Computed values

At the level of a mean-field microkinetic model on r2SCAN+rVV10//rev-vdW-DF2 (worse than guessing on published processes), thermal ALD of Ir on Ir(211) from Ir(MeCp)(chd), then O3, then H2 (doses: 10 Pa for 2 s then 100 Pa for 10 s then 100 Pa for 10 s, with 5 s purges, chd: 1,3-cyclohexadiene) (remark: this model missed its lab check; every site acts as a step edge in the model; the precursor already loosens a ligand as it lands; the model has no sink for the precursor's carbon, so any that stays limits growth; no growth of Ir; that may be false, as this functional puts deposition too far uphill; not yet steady) shows a net Ir growth per cycle (100 °C) of 0.14 atoms/nm² and a net Ir growth per cycle (200 °C) of 0.13 atoms/nm².